{"formula": "HfV4W", "sg": "No. 216", "xc": "DFT (r2SCAN)", "magnetisation μ_0M [T]": 0.038, "spin polarization at the Fermi level [%]": -18}
{"formula": "AlCoFeRu", "sg": "No. 216", "xc": "DFT (r2SCAN)", "magnetisation μ_0M [T]": 1.11, "spin polarization at the Fermi level [%]": -37}
{"formula": "BaCa2LaRh", "sg": "No. 123", "xc": "DFT (r2SCAN)", "magnetisation μ_0M [T]": 0.031, "spin polarization at the Fermi level [%]": -27}
{"formula": "AmCl6La", "sg": "No. 174", "xc": "r²SCAN+rVV10", "magnetisation μ_0M [T]": 0.34}
{"formula": "AgIn2MgSc4", "sg": "No. 166", "xc": "DFT (r2SCAN)", "magnetisation μ_0M [T]": 0.016, "spin polarization at the Fermi level [%]": 13}
{"formula": "CeMgZn2", "sg": "No. 225", "xc": "DFT (r2SCAN)", "magnetisation μ_0M [T]": 0.13, "spin polarization at the Fermi level [%]": 40}
{"formula": "Cu3Ni3Te8", "sg": "No. 166", "xc": "DFT (r2SCAN)", "magnetisation μ_0M [T]": 0.053, "spin polarization at the Fermi level [%]": 9}
{"formula": "Ti4AuInC2", "sg": "P-6m2", "xc": "DFT (r2SCAN)", "magnetisation μ_0M [T]": 0.050, "spin polarization at the Fermi level [%]": -19}